DFT results

Compound; Symmetry; System; Functional; Remark; Result
V_O+F near the SiO2/4H-SiC polar-face interfaces; -; 0.7 Å into a-SiO2 from interface 2, SiO2/4H-SiC(000-1) (C face); HISS; "one site in one model; shallow levels aren't counted; its depth differs with its charge"; "q(EF = E_VBM), 4H-SiC 0.00 e; stable charge state at the CBM of 4H-SiC -1 e"
HfSiO4; I41/amd; Si on Hf's site, net spin 1 μB at charge -1 and 0 μB at charge -2; hybrid DFT (HSE06); such barriers missed their lab check, and real ones can be far lower; "classical barrier for electron capture at charge state -1 (configuration-coordinate diagram) 0.03 eV; Marcus activation energy for electron capture by the defect in charge state -1 0.01 eV; Marcus barrier for valence-band hole capture by the -2 charge state 2.32 eV"
rutile MgF2; P42/mnm; interstitial W; hybrid DFT (HSE06); "a lower state may be missing; a further charge may be stable; the carriers may be the host's own; a charge may not be stable; this method missed its lab check"; most positive stable charge state 5 e
[Ce(C3H3O4)(H2O)7]3+ in water; -; "tricapped trigonal prismatic, singlet, ligand bound by 2 carboxyl O, protonated at carboxyl O; ligand, in any protonation state: malonate"; B3LYP-D4/C-PCM with no outer waters; -; "O–H bond length for the most positively charged H 0.979 Å; ZPE correction 621.5 kJ mol⁻¹; ligancy of Ce 9"
C; Fd-3m; Mg on C's site next to S on C's site, charge -1, spin 1/2, about Cs symmetry, nucleus: C with 4 C at 1.53 to 1.55 Å, 2.52 Å from the atom with the most spin, mean of 2 alike; hybrid DFT (HSE06); "this charge is never the stable one; probably depends on the cell's size"; "smallest-magnitude principal component of the carbon-13 HFC tensor 24.3 MHz; intermediate-magnitude principal value of the ¹³C hyperfine tensor 25.1 MHz; largest-magnitude principal component of the carbon-13 HFC tensor 26.4 MHz; core polarisation term of the ¹³C isotropic HFCC 0.43 MHz"
Mg on the Ga sublattice near the interface of an Al0.25Ga0.75N film pseudomorphic to GaN(0001); -; 3.7 Å inside GaN from interface 1, Al0.25Ga0.75N/GaN on the (0001) Ga face; TASK; "one site in one model; one charge is only metastable; the same calculation in HSE06 missed its lab check"; trap energy ET − EV for the 0/-1 transition, with respect to the GaN valence band -0.24 eV
substrate-free HfO2 film 5 cation layers thick, cut parallel to the (101) plane of the tetragonal P42/nmc crystal; -; orientation given for a 3.6 × 3.6 × 5.2 Å bulk cell, each surface carrying 4 adsorbed HF per 45 Å²; one-shot HSE06 on r²SCAN+rVV10 orbitals and geometries; "not checked against measurements; the bare film is only metastable; it may have no barrier to the lower form; only metastable"; [E(slab + n HF) − E(bare slab) − n E(HF)]/n -1.476 eV
wurtzite aluminium nitride; P6_3mc, No. 186; Re substitutional on Al (Re_Al), charge -1, spin 5/2, about C3v symmetry, nucleus: Re with 4 N at 2.09 to 2.15 Å, part of the defect and with the most spin; PBEsol on HSE06 geometries; -; Voronoi spin population of the atom 3.160 electrons